A Ge substitutional on Ga (site 3 of 3) in rhombohedral ordered In0.5Ga1.5O3 in R3 (1-in-12 replacement) was studied in PBEsol, where its a-axis length equals 5.159 Å, its unit-cell edge length c equals 13.73 Å, its ⟨d⟩ from the doped site to its 6 NNs equals 1.967 Å and its volume change per atom equals 1.122 %. Neutral interstitial Cu in monoclinic TeSe in P2 (24-atom supercell, Se-rich conditions) was studied in PET-MAD-S 1.6 (machine-learned potential) (remark: doubtful: it includes the strain energy of another functional's geometry), where its defect formation enthalpy ΔH_f equals 0.41 eV. the (1 0 0) tetragonal ZnBeCaGe2 surface in P4/nmm (thickness t = 4.0 Å) was studied in PBE, where its workfunction equals 3.87 eV. Ta substituting for Zr (4-fold site) in Zr3GeO8 in I-42m (1 in 6) was studied in WC, where its M_tot per cell equals 1 μB and its largest local magnetic moment (spin contribution) equals 0.555 μB.